Relaxed structures from a DFT study of an adlayer of NO on Ir(100)

They can include metastable forms and reference structures, such as a clean host or a free molecule. Learned potentials proposed many of the starting structures, and made any amorphous part.

A slab (Ir80N6O6), relaxed in rev-vdW-DF2 with the first 48 atoms held:
92
Lattice="10.9144 0 0 0 10.9144 0 0 0 25" pbc="T T F"
Ir 0 0 6
Ir 2.729 0 6
Ir 5.457 0 6
Ir 8.186 0 6
Ir 0 2.729 6
Ir 2.729 2.729 6
Ir 5.457 2.729 6
Ir 8.186 2.729 6
Ir 0 5.457 6
Ir 2.729 5.457 6
Ir 5.457 5.457 6
Ir 8.186 5.457 6
Ir 0 8.186 6
Ir 2.729 8.186 6
Ir 5.457 8.186 6
Ir 8.186 8.186 6
Ir 1.364 1.364 7.929
Ir 4.093 1.364 7.929
Ir 6.822 1.364 7.929
Ir 9.55 1.364 7.929
Ir 1.364 4.093 7.929
Ir 4.093 4.093 7.929
Ir 6.822 4.093 7.929
Ir 9.55 4.093 7.929
Ir 1.364 6.822 7.929
Ir 4.093 6.822 7.929
Ir 6.822 6.822 7.929
Ir 9.55 6.822 7.929
Ir 1.364 9.55 7.929
Ir 4.093 9.55 7.929
Ir 6.822 9.55 7.929
Ir 9.55 9.55 7.929
Ir 0 0 9.859
Ir 2.729 0 9.859
Ir 5.457 0 9.859
Ir 8.186 0 9.859
Ir 0 2.729 9.859
Ir 2.729 2.729 9.859
Ir 5.457 2.729 9.859
Ir 8.186 2.729 9.859
Ir 0 5.457 9.859
Ir 2.729 5.457 9.859
Ir 5.457 5.457 9.859
Ir 8.186 5.457 9.859
Ir 0 8.186 9.859
Ir 2.729 8.186 9.859
Ir 5.457 8.186 9.859
Ir 8.186 8.186 9.859
Ir 1.363 1.36 11.788
Ir 4.115 1.36 11.812
Ir 6.818 1.369 11.814
Ir 9.531 1.369 11.805
Ir 1.363 4.08 11.803
Ir 4.079 4.089 11.806
Ir 6.829 4.107 11.802
Ir 9.556 4.1 11.814
Ir 1.367 6.825 11.781
Ir 4.1 6.825 11.804
Ir 6.815 6.814 11.825
Ir 9.546 6.815 11.81
Ir 6.834 9.535 11.803
Ir 9.555 9.547 11.801
Ir 1.359 9.565 11.805
Ir 4.083 9.555 11.803
Ir 0.04 5.464 13.62
Ir 2.702 5.47 13.615
Ir 0.028 8.188 13.621
Ir 2.708 8.178 13.617
Ir 8.183 10.909 13.621
Ir 5.482 0.014 13.723
Ir 2.72 2.75 13.712
Ir 5.458 2.708 13.719
Ir 8.179 2.709 13.707
Ir 0.001 2.75 13.709
Ir 5.411 5.493 13.738
Ir 5.43 8.163 13.729
Ir 8.219 8.213 13.722
Ir 2.726 10.884 13.721
Ir 10.888 10.877 13.73
Ir 8.223 5.47 13.888
N 2.794 1.36 15.125
N 10.816 1.358 15.126
N 5.347 4.098 15.133
N 5.462 9.546 15.148
N 8.265 3.974 15.211
N 8.239 6.963 15.226
O 2.874 1.367 16.315
O 10.738 1.381 16.316
O 5.282 4.078 16.325
O 5.465 9.553 16.339
O 8.334 3.91 16.398
O 8.229 7.009 16.415

A slab (Ir80N8O8), relaxed in rev-vdW-DF2 with the first 48 atoms held:
96
Lattice="10.9144 0 0 0 10.9144 0 0 0 25" pbc="T T F"
Ir 0 0 6
Ir 2.729 0 6
Ir 5.457 0 6
Ir 8.186 0 6
Ir 0 2.729 6
Ir 2.729 2.729 6
Ir 5.457 2.729 6
Ir 8.186 2.729 6
Ir 0 5.457 6
Ir 2.729 5.457 6
Ir 5.457 5.457 6
Ir 8.186 5.457 6
Ir 0 8.186 6
Ir 2.729 8.186 6
Ir 5.457 8.186 6
Ir 8.186 8.186 6
Ir 1.364 1.364 7.929
Ir 4.093 1.364 7.929
Ir 6.822 1.364 7.929
Ir 9.55 1.364 7.929
Ir 1.364 4.093 7.929
Ir 4.093 4.093 7.929
Ir 6.822 4.093 7.929
Ir 9.55 4.093 7.929
Ir 1.364 6.822 7.929
Ir 4.093 6.822 7.929
Ir 6.822 6.822 7.929
Ir 9.55 6.822 7.929
Ir 1.364 9.55 7.929
Ir 4.093 9.55 7.929
Ir 6.822 9.55 7.929
Ir 9.55 9.55 7.929
Ir 0 0 9.859
Ir 2.729 0 9.859
Ir 5.457 0 9.859
Ir 8.186 0 9.859
Ir 0 2.729 9.859
Ir 2.729 2.729 9.859
Ir 5.457 2.729 9.859
Ir 8.186 2.729 9.859
Ir 0 5.457 9.859
Ir 2.729 5.457 9.859
Ir 5.457 5.457 9.859
Ir 8.186 5.457 9.859
Ir 0 8.186 9.859
Ir 2.729 8.186 9.859
Ir 5.457 8.186 9.859
Ir 8.186 8.186 9.859
Ir 1.364 1.364 11.782
Ir 4.113 1.364 11.804
Ir 6.821 1.364 11.811
Ir 9.53 1.364 11.804
Ir 1.364 4.093 11.811
Ir 4.073 4.093 11.804
Ir 6.821 4.093 11.782
Ir 9.57 4.093 11.804
Ir 1.364 6.822 11.782
Ir 4.113 6.822 11.804
Ir 6.821 6.822 11.811
Ir 9.53 6.821 11.804
Ir 1.364 9.55 11.811
Ir 4.073 9.55 11.804
Ir 6.821 9.55 11.782
Ir 9.57 9.55 11.804
Ir 5.46 0.023 13.715
Ir 8.183 0.023 13.715
Ir 5.459 2.706 13.715
Ir 8.183 2.706 13.715
Ir 0.002 2.751 13.715
Ir 2.726 2.751 13.715
Ir 0.002 5.435 13.715
Ir 2.726 5.435 13.715
Ir 5.46 5.48 13.715
Ir 8.183 5.48 13.715
Ir 0.002 8.208 13.715
Ir 2.726 8.209 13.715
Ir 5.46 8.163 13.715
Ir 8.183 8.163 13.715
Ir 0.002 10.892 13.715
Ir 2.726 10.892 13.715
N 2.795 1.365 15.129
N 10.843 1.365 15.129
N 5.386 4.093 15.129
N 8.253 4.093 15.129
N 2.797 6.821 15.129
N 10.843 6.822 15.129
N 8.253 9.55 15.129
N 5.386 9.551 15.129
O 2.873 1.364 16.319
O 10.76 1.365 16.319
O 5.303 4.094 16.319
O 8.331 4.093 16.319
O 2.874 6.822 16.319
O 10.76 6.822 16.319
O 5.303 9.55 16.319
O 8.331 9.551 16.319

A slab (Ir80N8O8), relaxed in rev-vdW-DF2 with the first 48 atoms held:
96
Lattice="10.9144 0 0 0 10.9144 0 0 0 25" pbc="T T F"
Ir 0 0 6
Ir 2.729 0 6
Ir 5.457 0 6
Ir 8.186 0 6
Ir 0 2.729 6
Ir 2.729 2.729 6
Ir 5.457 2.729 6
Ir 8.186 2.729 6
Ir 0 5.457 6
Ir 2.729 5.457 6
Ir 5.457 5.457 6
Ir 8.186 5.457 6
Ir 0 8.186 6
Ir 2.729 8.186 6
Ir 5.457 8.186 6
Ir 8.186 8.186 6
Ir 1.364 1.364 7.929
Ir 4.093 1.364 7.929
Ir 6.822 1.364 7.929
Ir 9.55 1.364 7.929
Ir 1.364 4.093 7.929
Ir 4.093 4.093 7.929
Ir 6.822 4.093 7.929
Ir 9.55 4.093 7.929
Ir 1.364 6.822 7.929
Ir 4.093 6.822 7.929
Ir 6.822 6.822 7.929
Ir 9.55 6.822 7.929
Ir 1.364 9.55 7.929
Ir 4.093 9.55 7.929
Ir 6.822 9.55 7.929
Ir 9.55 9.55 7.929
Ir 0 0 9.859
Ir 2.729 0 9.859
Ir 5.457 0 9.859
Ir 8.186 0 9.859
Ir 0 2.729 9.859
Ir 2.729 2.729 9.859
Ir 5.457 2.729 9.859
Ir 8.186 2.729 9.859
Ir 0 5.457 9.859
Ir 2.729 5.457 9.859
Ir 5.457 5.457 9.859
Ir 8.186 5.457 9.859
Ir 0 8.186 9.859
Ir 2.729 8.186 9.859
Ir 5.457 8.186 9.859
Ir 8.186 8.186 9.859
Ir 1.359 1.37 11.792
Ir 4.109 1.358 11.799
Ir 6.816 1.359 11.805
Ir 9.544 1.372 11.797
Ir 1.378 4.083 11.801
Ir 4.093 4.082 11.795
Ir 6.814 4.093 11.779
Ir 9.543 4.096 11.785
Ir 1.349 6.82 11.821
Ir 4.097 6.829 11.799
Ir 6.817 6.829 11.797
Ir 9.569 6.824 11.819
Ir 1.355 9.536 11.829
Ir 9.572 9.528 11.815
Ir 4.08 9.562 11.805
Ir 6.827 9.552 11.788
Ir 8.175 2.745 13.6
Ir 5.46 5.442 13.609
Ir 8.195 10.908 13.599
Ir 10.888 0.041 13.688
Ir 2.749 2.759 13.723
Ir 5.482 2.77 13.711
Ir 2.752 5.424 13.718
Ir 8.159 5.423 13.714
Ir 10.911 5.41 13.682
Ir 2.751 8.202 13.71
Ir 5.46 8.17 13.691
Ir 8.168 8.209 13.703
Ir 2.714 10.893 13.712
Ir 5.497 0.003 13.866
Ir 10.872 2.739 13.93
Ir 10.912 8.216 13.881
N 2.732 1.363 15.12
N 2.822 6.798 15.123
N 8.102 6.801 15.112
N 10.763 1.241 15.234
N 5.609 1.498 15.197
N 10.897 4.228 15.245
N 5.473 9.424 15.2
N 0.007 8.198 15.649
O 2.731 1.356 16.318
O 2.828 6.819 16.319
O 8.105 6.821 16.308
O 10.671 1.149 16.417
O 5.699 1.539 16.383
O 10.901 4.331 16.43
O 5.467 9.364 16.389
O 0.012 8.241 16.809

A slab (Ir80N8O8), relaxed in rev-vdW-DF2 with the first 48 atoms held:
96
Lattice="10.9144 0 0 0 10.9144 0 0 0 25" pbc="T T F"
Ir 0 0 6
Ir 2.729 0 6
Ir 5.457 0 6
Ir 8.186 0 6
Ir 0 2.729 6
Ir 2.729 2.729 6
Ir 5.457 2.729 6
Ir 8.186 2.729 6
Ir 0 5.457 6
Ir 2.729 5.457 6
Ir 5.457 5.457 6
Ir 8.186 5.457 6
Ir 0 8.186 6
Ir 2.729 8.186 6
Ir 5.457 8.186 6
Ir 8.186 8.186 6
Ir 1.364 1.364 7.929
Ir 4.093 1.364 7.929
Ir 6.822 1.364 7.929
Ir 9.55 1.364 7.929
Ir 1.364 4.093 7.929
Ir 4.093 4.093 7.929
Ir 6.822 4.093 7.929
Ir 9.55 4.093 7.929
Ir 1.364 6.822 7.929
Ir 4.093 6.822 7.929
Ir 6.822 6.822 7.929
Ir 9.55 6.822 7.929
Ir 1.364 9.55 7.929
Ir 4.093 9.55 7.929
Ir 6.822 9.55 7.929
Ir 9.55 9.55 7.929
Ir 0 0 9.859
Ir 2.729 0 9.859
Ir 5.457 0 9.859
Ir 8.186 0 9.859
Ir 0 2.729 9.859
Ir 2.729 2.729 9.859
Ir 5.457 2.729 9.859
Ir 8.186 2.729 9.859
Ir 0 5.457 9.859
Ir 2.729 5.457 9.859
Ir 5.457 5.457 9.859
Ir 8.186 5.457 9.859
Ir 0 8.186 9.859
Ir 2.729 8.186 9.859
Ir 5.457 8.186 9.859
Ir 8.186 8.186 9.859
Ir 1.352 1.364 11.798
Ir 4.105 1.364 11.798
Ir 6.809 1.365 11.798
Ir 9.562 1.364 11.798
Ir 1.376 4.093 11.798
Ir 4.08 4.093 11.798
Ir 6.833 4.093 11.798
Ir 9.538 4.093 11.798
Ir 1.352 6.822 11.798
Ir 4.105 6.822 11.798
Ir 6.809 6.822 11.798
Ir 9.562 6.822 11.798
Ir 1.376 9.55 11.798
Ir 4.08 9.55 11.798
Ir 6.833 9.55 11.798
Ir 9.538 9.55 11.798
Ir 0 0.02 13.712
Ir 5.457 0.02 13.712
Ir 0 2.708 13.712
Ir 2.728 2.749 13.712
Ir 5.457 2.708 13.712
Ir 8.185 2.749 13.712
Ir 2.728 5.437 13.712
Ir 8.185 5.437 13.712
Ir 0 5.477 13.712
Ir 5.457 5.477 13.712
Ir 0 8.165 13.712
Ir 2.728 8.206 13.712
Ir 5.457 8.165 13.712
Ir 8.185 8.206 13.712
Ir 2.728 10.894 13.712
Ir 8.185 10.894 13.712
N 2.728 1.364 15.132
N 8.186 1.364 15.132
N 0 4.092 15.132
N 5.457 4.092 15.132
N 2.729 6.821 15.132
N 8.185 6.821 15.132
N 0 9.55 15.132
N 5.457 9.55 15.132
O 2.728 1.364 16.324
O 8.186 1.364 16.324
O 0 4.093 16.325
O 5.457 4.092 16.324
O 2.729 6.822 16.324
O 8.184 6.822 16.324
O 0 9.55 16.325
O 5.457 9.551 16.324

A slab (Ir80N8O8), relaxed in rev-vdW-DF2 with the first 48 atoms held:
96
Lattice="10.9144 0 0 0 10.9144 0 0 0 25" pbc="T T F"
Ir 0 0 6
Ir 2.729 0 6
Ir 5.457 0 6
Ir 8.186 0 6
Ir 0 2.729 6
Ir 2.729 2.729 6
Ir 5.457 2.729 6
Ir 8.186 2.729 6
Ir 0 5.457 6
Ir 2.729 5.457 6
Ir 5.457 5.457 6
Ir 8.186 5.457 6
Ir 0 8.186 6
Ir 2.729 8.186 6
Ir 5.457 8.186 6
Ir 8.186 8.186 6
Ir 1.364 1.364 7.929
Ir 4.093 1.364 7.929
Ir 6.822 1.364 7.929
Ir 9.55 1.364 7.929
Ir 1.364 4.093 7.929
Ir 4.093 4.093 7.929
Ir 6.822 4.093 7.929
Ir 9.55 4.093 7.929
Ir 1.364 6.822 7.929
Ir 4.093 6.822 7.929
Ir 6.822 6.822 7.929
Ir 9.55 6.822 7.929
Ir 1.364 9.55 7.929
Ir 4.093 9.55 7.929
Ir 6.822 9.55 7.929
Ir 9.55 9.55 7.929
Ir 0 0 9.859
Ir 2.729 0 9.859
Ir 5.457 0 9.859
Ir 8.186 0 9.859
Ir 0 2.729 9.859
Ir 2.729 2.729 9.859
Ir 5.457 2.729 9.859
Ir 8.186 2.729 9.859
Ir 0 5.457 9.859
Ir 2.729 5.457 9.859
Ir 5.457 5.457 9.859
Ir 8.186 5.457 9.859
Ir 0 8.186 9.859
Ir 2.729 8.186 9.859
Ir 5.457 8.186 9.859
Ir 8.186 8.186 9.859
Ir 1.373 1.37 11.784
Ir 4.117 1.376 11.821
Ir 6.805 1.377 11.819
Ir 9.536 1.367 11.797
Ir 1.364 4.093 11.802
Ir 4.096 4.076 11.813
Ir 6.822 4.093 11.818
Ir 9.547 4.109 11.813
Ir 1.355 6.816 11.784
Ir 4.107 6.819 11.797
Ir 6.838 6.809 11.819
Ir 9.527 6.81 11.821
Ir 9.58 9.545 11.79
Ir 1.364 9.55 11.807
Ir 4.063 9.556 11.79
Ir 6.822 9.55 11.769
Ir 8.208 2.693 13.613
Ir 5.435 5.493 13.613
Ir 8.181 0.026 13.711
Ir 2.712 2.764 13.727
Ir 10.897 2.762 13.719
Ir 0.017 5.422 13.727
Ir 2.746 5.424 13.719
Ir 0.002 8.208 13.715
Ir 2.726 8.205 13.707
Ir 5.462 8.159 13.711
Ir 8.188 8.215 13.683
Ir 0.002 10.895 13.707
Ir 2.727 10.892 13.715
Ir 5.455 10.886 13.683
Ir 5.503 2.75 13.875
Ir 8.139 5.436 13.875
N 2.756 1.359 15.12
N 10.811 1.373 15.123
N 2.832 6.813 15.123
N 10.887 6.827 15.12
N 5.379 9.52 15.128
N 8.264 9.58 15.128
N 5.566 2.763 15.642
N 8.077 5.424 15.642
O 2.839 1.353 16.315
O 10.725 1.351 16.313
O 2.919 6.835 16.313
O 10.805 6.833 16.315
O 5.297 9.55 16.319
O 8.346 9.55 16.319
O 5.634 2.781 16.801
O 8.008 5.409 16.801

A slab (Ir80N10O10), relaxed in rev-vdW-DF2 with the first 48 atoms held:
100
Lattice="10.9144 0 0 0 10.9144 0 0 0 25" pbc="T T F"
Ir 0 0 6
Ir 2.729 0 6
Ir 5.457 0 6
Ir 8.186 0 6
Ir 0 2.729 6
Ir 2.729 2.729 6
Ir 5.457 2.729 6
Ir 8.186 2.729 6
Ir 0 5.457 6
Ir 2.729 5.457 6
Ir 5.457 5.457 6
Ir 8.186 5.457 6
Ir 0 8.186 6
Ir 2.729 8.186 6
Ir 5.457 8.186 6
Ir 8.186 8.186 6
Ir 1.364 1.364 7.929
Ir 4.093 1.364 7.929
Ir 6.822 1.364 7.929
Ir 9.55 1.364 7.929
Ir 1.364 4.093 7.929
Ir 4.093 4.093 7.929
Ir 6.822 4.093 7.929
Ir 9.55 4.093 7.929
Ir 1.364 6.822 7.929
Ir 4.093 6.822 7.929
Ir 6.822 6.822 7.929
Ir 9.55 6.822 7.929
Ir 1.364 9.55 7.929
Ir 4.093 9.55 7.929
Ir 6.822 9.55 7.929
Ir 9.55 9.55 7.929
Ir 0 0 9.859
Ir 2.729 0 9.859
Ir 5.457 0 9.859
Ir 8.186 0 9.859
Ir 0 2.729 9.859
Ir 2.729 2.729 9.859
Ir 5.457 2.729 9.859
Ir 8.186 2.729 9.859
Ir 0 5.457 9.859
Ir 2.729 5.457 9.859
Ir 5.457 5.457 9.859
Ir 8.186 5.457 9.859
Ir 0 8.186 9.859
Ir 2.729 8.186 9.859
Ir 5.457 8.186 9.859
Ir 8.186 8.186 9.859
Ir 1.353 1.366 11.775
Ir 4.119 1.365 11.785
Ir 6.827 1.379 11.822
Ir 9.523 1.378 11.809
Ir 1.366 4.081 11.79
Ir 4.085 4.089 11.786
Ir 6.84 4.088 11.802
Ir 9.536 4.078 11.807
Ir 1.347 6.826 11.802
Ir 4.101 6.825 11.786
Ir 6.82 6.833 11.79
Ir 9.564 6.836 11.807
Ir 1.359 9.536 11.822
Ir 4.067 9.55 11.786
Ir 6.834 9.548 11.775
Ir 9.578 9.536 11.809
Ir 0.003 0.04 13.671
Ir 5.455 0.02 13.695
Ir 2.74 2.749 13.695
Ir 5.433 2.709 13.706
Ir 0 5.416 13.676
Ir 2.73 5.435 13.695
Ir 5.457 5.479 13.695
Ir 8.187 5.498 13.676
Ir 2.754 8.206 13.706
Ir 5.447 8.165 13.694
Ir 2.732 10.894 13.695
Ir 8.184 10.874 13.672
Ir 0.043 2.737 13.908
Ir 8.142 2.717 13.859
Ir 0.044 8.197 13.859
Ir 8.143 8.177 13.91
N 2.844 1.354 15.109
N 5.366 4.12 15.112
N 2.826 6.795 15.112
N 5.347 9.56 15.109
N 10.888 1.237 15.217
N 0.03 4.231 15.228
N 8.156 6.683 15.228
N 8.218 9.678 15.217
N 8.111 2.714 15.63
N 0.075 8.184 15.63
O 2.928 1.363 16.301
O 5.328 4.117 16.307
O 2.871 6.797 16.307
O 5.268 9.552 16.301
O 10.811 1.142 16.405
O 0.014 4.323 16.416
O 8.168 6.59 16.417
O 8.298 9.773 16.405
O 8.059 2.683 16.791
O 0.127 8.197 16.791

A slab (Ir80N10O10), relaxed in rev-vdW-DF2 with the first 48 atoms held:
100
Lattice="10.9144 0 0 0 10.9144 0 0 0 25" pbc="T T F"
Ir 0 0 6
Ir 2.729 0 6
Ir 5.457 0 6
Ir 8.186 0 6
Ir 0 2.729 6
Ir 2.729 2.729 6
Ir 5.457 2.729 6
Ir 8.186 2.729 6
Ir 0 5.457 6
Ir 2.729 5.457 6
Ir 5.457 5.457 6
Ir 8.186 5.457 6
Ir 0 8.186 6
Ir 2.729 8.186 6
Ir 5.457 8.186 6
Ir 8.186 8.186 6
Ir 1.364 1.364 7.929
Ir 4.093 1.364 7.929
Ir 6.822 1.364 7.929
Ir 9.55 1.364 7.929
Ir 1.364 4.093 7.929
Ir 4.093 4.093 7.929
Ir 6.822 4.093 7.929
Ir 9.55 4.093 7.929
Ir 1.364 6.822 7.929
Ir 4.093 6.822 7.929
Ir 6.822 6.822 7.929
Ir 9.55 6.822 7.929
Ir 1.364 9.55 7.929
Ir 4.093 9.55 7.929
Ir 6.822 9.55 7.929
Ir 9.55 9.55 7.929
Ir 0 0 9.859
Ir 2.729 0 9.859
Ir 5.457 0 9.859
Ir 8.186 0 9.859
Ir 0 2.729 9.859
Ir 2.729 2.729 9.859
Ir 5.457 2.729 9.859
Ir 8.186 2.729 9.859
Ir 0 5.457 9.859
Ir 2.729 5.457 9.859
Ir 5.457 5.457 9.859
Ir 8.186 5.457 9.859
Ir 0 8.186 9.859
Ir 2.729 8.186 9.859
Ir 5.457 8.186 9.859
Ir 8.186 8.186 9.859
Ir 1.356 1.356 11.796
Ir 4.093 1.369 11.786
Ir 6.822 1.369 11.786
Ir 9.559 1.356 11.796
Ir 1.369 4.079 11.783
Ir 4.097 4.095 11.779
Ir 6.817 4.095 11.779
Ir 9.545 4.079 11.784
Ir 1.386 6.832 11.796
Ir 4.085 6.841 11.815
Ir 6.829 6.84 11.815
Ir 9.528 6.832 11.796
Ir 4.076 9.538 11.809
Ir 6.838 9.538 11.809
Ir 1.359 9.553 11.834
Ir 9.555 9.552 11.834
Ir 5.457 2.735 13.599
Ir 0 2.766 13.606
Ir 5.457 0.034 13.681
Ir 2.746 0.056 13.67
Ir 8.168 0.056 13.669
Ir -0.001 5.411 13.696
Ir 2.734 5.411 13.662
Ir 5.457 5.423 13.695
Ir 8.179 5.411 13.662
Ir -0.001 8.141 13.676
Ir 5.456 8.188 13.843
Ir 0 0.008 13.852
Ir 2.72 2.738 13.94
Ir 8.195 2.738 13.94
Ir 2.707 8.198 13.861
Ir 8.206 8.198 13.861
N 10.911 6.744 15.111
N 2.824 1.253 15.23
N 8.093 1.253 15.23
N 2.732 4.231 15.235
N 8.18 4.23 15.235
N 5.454 6.687 15.179
N 5.456 9.696 15.175
N 2.664 8.236 15.63
N 8.243 8.236 15.63
N 0.001 10.874 15.621
O 10.906 6.78 16.31
O 2.881 1.135 16.416
O 8.037 1.135 16.416
O 2.743 4.35 16.42
O 8.167 4.349 16.419
O 5.45 6.644 16.375
O 5.455 9.745 16.371
O 2.644 8.294 16.791
O 8.257 8.294 16.791
O 0.001 10.819 16.784

A slab (Ir80N10O10), relaxed in rev-vdW-DF2 with the first 48 atoms held:
100
Lattice="10.9144 0 0 0 10.9144 0 0 0 25" pbc="T T F"
Ir 0 0 6
Ir 2.729 0 6
Ir 5.457 0 6
Ir 8.186 0 6
Ir 0 2.729 6
Ir 2.729 2.729 6
Ir 5.457 2.729 6
Ir 8.186 2.729 6
Ir 0 5.457 6
Ir 2.729 5.457 6
Ir 5.457 5.457 6
Ir 8.186 5.457 6
Ir 0 8.186 6
Ir 2.729 8.186 6
Ir 5.457 8.186 6
Ir 8.186 8.186 6
Ir 1.364 1.364 7.929
Ir 4.093 1.364 7.929
Ir 6.822 1.364 7.929
Ir 9.55 1.364 7.929
Ir 1.364 4.093 7.929
Ir 4.093 4.093 7.929
Ir 6.822 4.093 7.929
Ir 9.55 4.093 7.929
Ir 1.364 6.822 7.929
Ir 4.093 6.822 7.929
Ir 6.822 6.822 7.929
Ir 9.55 6.822 7.929
Ir 1.364 9.55 7.929
Ir 4.093 9.55 7.929
Ir 6.822 9.55 7.929
Ir 9.55 9.55 7.929
Ir 0 0 9.859
Ir 2.729 0 9.859
Ir 5.457 0 9.859
Ir 8.186 0 9.859
Ir 0 2.729 9.859
Ir 2.729 2.729 9.859
Ir 5.457 2.729 9.859
Ir 8.186 2.729 9.859
Ir 0 5.457 9.859
Ir 2.729 5.457 9.859
Ir 5.457 5.457 9.859
Ir 8.186 5.457 9.859
Ir 0 8.186 9.859
Ir 2.729 8.186 9.859
Ir 5.457 8.186 9.859
Ir 8.186 8.186 9.859
Ir 1.355 1.368 11.78
Ir 4.122 1.368 11.799
Ir 6.807 1.358 11.821
Ir 9.536 1.366 11.788
Ir 1.372 4.081 11.792
Ir 4.093 4.079 11.794
Ir 6.82 4.09 11.781
Ir 9.547 4.093 11.78
Ir 1.346 6.824 11.804
Ir 4.101 6.823 11.789
Ir 6.826 6.833 11.797
Ir 9.559 6.838 11.814
Ir 1.358 9.537 11.82
Ir 6.827 9.548 11.78
Ir 9.571 9.534 11.811
Ir 4.079 9.562 11.799
Ir 8.187 2.739 13.601
Ir 8.197 0.019 13.675
Ir 10.909 0.044 13.665
Ir 2.731 2.756 13.71
Ir 2.73 5.43 13.699
Ir 8.191 5.428 13.694
Ir 10.913 5.414 13.669
Ir 5.463 5.473 13.674
Ir 2.749 8.201 13.696
Ir 5.453 8.167 13.676
Ir 2.711 10.899 13.695
Ir 10.879 2.738 13.923
Ir 5.486 2.755 13.896
Ir 0.04 8.194 13.861
Ir 8.156 8.178 13.859
Ir 5.454 10.913 13.869
N 2.717 1.368 15.109
N 2.823 6.794 15.111
N 10.782 1.242 15.221
N 10.899 4.228 15.234
N 5.478 4.276 15.212
N 8.16 6.681 15.193
N 5.335 9.392 15.188
N 8.222 9.679 15.182
N 5.609 1.369 15.283
N 0.075 8.197 15.631
O 2.734 1.362 16.308
O 2.882 6.809 16.305
O 10.679 1.131 16.402
O 5.48 4.34 16.399
O 10.902 4.333 16.419
O 8.168 6.631 16.385
O 5.262 9.337 16.375
O 8.279 9.741 16.374
O 5.73 1.352 16.465
O 0.124 8.218 16.791

A slab (Ir80N10O10), relaxed in rev-vdW-DF2 with the first 48 atoms held:
100
Lattice="10.9144 0 0 0 10.9144 0 0 0 25" pbc="T T F"
Ir 0 0 6
Ir 2.729 0 6
Ir 5.457 0 6
Ir 8.186 0 6
Ir 0 2.729 6
Ir 2.729 2.729 6
Ir 5.457 2.729 6
Ir 8.186 2.729 6
Ir 0 5.457 6
Ir 2.729 5.457 6
Ir 5.457 5.457 6
Ir 8.186 5.457 6
Ir 0 8.186 6
Ir 2.729 8.186 6
Ir 5.457 8.186 6
Ir 8.186 8.186 6
Ir 1.364 1.364 7.929
Ir 4.093 1.364 7.929
Ir 6.822 1.364 7.929
Ir 9.55 1.364 7.929
Ir 1.364 4.093 7.929
Ir 4.093 4.093 7.929
Ir 6.822 4.093 7.929
Ir 9.55 4.093 7.929
Ir 1.364 6.822 7.929
Ir 4.093 6.822 7.929
Ir 6.822 6.822 7.929
Ir 9.55 6.822 7.929
Ir 1.364 9.55 7.929
Ir 4.093 9.55 7.929
Ir 6.822 9.55 7.929
Ir 9.55 9.55 7.929
Ir 0 0 9.859
Ir 2.729 0 9.859
Ir 5.457 0 9.859
Ir 8.186 0 9.859
Ir 0 2.729 9.859
Ir 2.729 2.729 9.859
Ir 5.457 2.729 9.859
Ir 8.186 2.729 9.859
Ir 0 5.457 9.859
Ir 2.729 5.457 9.859
Ir 5.457 5.457 9.859
Ir 8.186 5.457 9.859
Ir 0 8.186 9.859
Ir 2.729 8.186 9.859
Ir 5.457 8.186 9.859
Ir 8.186 8.186 9.859
Ir 1.377 1.369 11.778
Ir 4.101 1.367 11.787
Ir 6.814 1.367 11.787
Ir 9.537 1.369 11.778
Ir 1.361 4.079 11.788
Ir 4.094 4.094 11.777
Ir 6.82 4.094 11.777
Ir 9.553 4.079 11.788
Ir 1.38 6.827 11.808
Ir 4.083 6.84 11.816
Ir 6.831 6.84 11.816
Ir 9.535 6.827 11.808
Ir 1.364 9.54 11.817
Ir 4.076 9.536 11.808
Ir 6.838 9.535 11.808
Ir 9.55 9.54 11.817
Ir 5.457 2.736 13.598
Ir 2.73 0.047 13.667
Ir 5.457 0.026 13.68
Ir 8.184 0.047 13.667
Ir 0 2.749 13.707
Ir 0 5.418 13.698
Ir 2.735 5.411 13.666
Ir 5.457 5.425 13.693
Ir 8.18 5.41 13.666
Ir 0 8.206 13.708
Ir 0 10.893 13.699
Ir 5.457 8.187 13.845
Ir 2.76 2.737 13.927
Ir 8.154 2.736 13.927
Ir 2.71 8.198 13.861
Ir 8.204 8.197 13.861
N 0 1.357 15.11
N 0 6.773 15.102
N 2.861 1.239 15.223
N 8.054 1.24 15.224
N 2.746 4.228 15.234
N 8.167 4.228 15.234
N 5.457 6.685 15.18
N 5.458 9.694 15.179
N 2.666 8.232 15.631
N 8.248 8.233 15.631
O 0 1.367 16.309
O 10.912 6.781 16.302
O 2.966 1.129 16.404
O 7.949 1.129 16.405
O 2.744 4.337 16.419
O 8.169 4.337 16.419
O 5.457 6.64 16.375
O 5.458 9.745 16.374
O 2.65 8.287 16.791
O 8.262 8.289 16.79
